Computed values

## HCOOH adsorbate on Ir(111) precovered with ethylcyclopentadienyl at an areal density of 1.2 nm⁻², 1.61 nm² cell
RPBE//rev-vdW-DF2 results
remark: the same calculation in rev-vdW-DF2 missed its lab check on clean surfaces
adsorption energy ΔE_ads (exothermic negative): 0.18 eV

## rhombohedral lanthanum aluminate, Al-site Ga
DD-RSH-CAM results
remark: this charge state isn't settled
shortest Ga–O bond length, q = +2: 1.82 Å
Δr(Ga) from the lattice site, q = +2: 0.28 Å

## the reaction MoO2Br2* → MoOBr2* + O* on Si-terminated tetragonal MoSi2(112) precovered with 6.5 CH3 per nm², 1.24 nm² cell
harmonic transition-state theory on RPBE//rev-vdW-DF2 results
remark: the layer has a lower arrangement that the search missed; the saddle has no imaginary mode on a rigid slab; the surface itself rearranges; the layer rearranges into a higher form than its reference, and a lower one may exist; may include a further rebuilding of the surface; may be too fast, as any rise to the separated fragments isn't counted
log10 of the reactive sticking coefficient at 300 °C, neglecting site blocking by the layer: -21.3

## amorphous In-Zn oxide (In:Zn = 1:5), O atom (bonded to 4 Zn at 1.90 to 2.10 Å), defect-free, quenched sample 6
r²SCAN with semicore states results
remark: such values missed their lab check; a learned potential made the glass
C_Q (e²qQ/h) of ¹⁷O: -1.87 MHz

## 12.5 cat.% Al-doped tetragonal (P42/nmc) ZrO₂ with charge-compensating vacancies on 3.12% of the oxygen sites and the dopants filling consecutive cation planes perpendicular to the c axis of the polar phase, stress-free, Zr28Al4O62 cell
r²SCAN+rVV10 results
remark: this method missed its lab check; the polar phase is strongly distorted
total energy relative to the ferroelectric orthorhombic phase (Pca21): -18.7 meV per formula unit

## Ge₄SeS₃ (P1̄), interstitial Cr, an ordered alloy
hybrid DFT (HSE06) results
remark: a lower state may be missing; a charge may not be stable; this method missed its lab check
maximum stable charge state, q_max: 3 e

## In-Ga-Zn oxide (amorphous, 3:2:1 metal atomic ratio), Zn atom (bonded to 4 O; 2.95 Å from the defect) at interstitial H (charge -1; as a hydroxyl; nearest metals Ga at 2.4 Å, In at 2.8 Å, Zn at 2.9 Å, Zn at 3.0 Å and Ga at 3.6 Å)
LAK on r²SCAN geometries results
remark: such values missed their lab check; a learned potential made the glass; it may ionize in a larger cell; metals trap two of the electrons, and in HSE06 such forms are almost never as stable as charge +1; includes a lasting rearrangement of the glass
zinc-67 quadrupolar coupling C_Q: 26.4 MHz

## clean Ta(110) surface, Cl atom (bonded to 4 Ta of the surface) of reacted MoCl5 (split into Mo (on Ta) and 5 × Cl (on Ta)), coverage 0.81 per nm²
RPBE ΔSCF on r²SCAN+rVV10 geometries results
remark: its lab check passed, but had no case like this; other products may be lower
Cl 2p3/2 BE (vs. EF, one-point calibration to experiment): 199.85 eV

## aqueous conversion of [Mn(C4H5O6)(H2O)4]⁺ (octahedral, sextet, ligand bound by 1 alcohol OH and 1 carboxyl O, protonated at alcohol O, carboxyl O and coordinated alcohol O) to [Mn(C4H5O6)(H2O)5]⁺ (octahedral, sextet, ligand bound by 1 carboxyl O, protonated at alcohol O ×2 and carboxyl O), balanced by liquid water; ligand, in any protonation state: L-tartrate
r²SCAN-D4/SMD//B3LYP-D4 with no outer waters results
remark: not checked against measurements
standard free energy change ΔG° at 25 °C: -5.4 kJ mol⁻¹

## (0001)-oriented α-Al₂O₃ with a hydroxylated surface (15.3 bridging OH sites/nm²), band of the O-H stretch of hydrogen-bonded OH bonded to two Al (the 2nd highest in wavenumber of 4 such; one mode per cell) at the reacting site after the step O-H* + (O)2HfCl2* → (O)3HfCl* + HCl (earlier: HfCl4 binds at O-H and loses Cl as HCl, then the grafted group loses Cl as HCl to another O-H), 1.4 nm² cell
r²SCAN+rVV10 results
remark: the product may have lower forms
bond length averaged over the stretching bonds: 0.962 Å
Cartesian harmonic force constant k coupling the two atoms along their bond: 47.6 eV/Å²
H-bond contact distance between H and O: 2.01 Å

## In-Ga-Zn oxide (amorphous, 1:1:2 metal atomic ratio), O atom (neighbours Ga at 1.87 Å (which has 4 O), In at 2.09 Å (5 O), In at 2.21 Å (7 O), Zn at 2.44 Å (5 O)), defect-free, quenched sample 5, 1 eV broadening, energy scale calibrated to ZnO's measured peak
LAK with a full core hole on r²SCAN geometries results
remark: not checked against measurements; a learned potential made the glass
O K-edge XAS peak cross-section (1st of 2 peaks): 0.55 Mb
maximum cross-section σ_max of O K-edge absorption peak 2 of 2: 0.97 Mb

## Pt (Fm-3m), B step (close-packed, with a triangular microfacet) on the (111) surface, unreconstructed, one layer high, from the vicinal (331) surface with terraces 5.6 Å wide
r²SCAN+rVV10 on rescaled PBEsol geometries results
remark: this method missed its lab check
step energy per repeat unit along the edge: 406 meV
formation energy per unit length of step edge: 145.9 meV/Å